| formula | symmetry | method | calculated widest gap near the Fermi level [eV] | calculated gap between filled and empty levels [eV] |
|---|---|---|---|---|
| orthorhombic Na1 P2 S6 Sc1 | Fdd2, #43 | RS-DDH | 4.563 | 4.563 |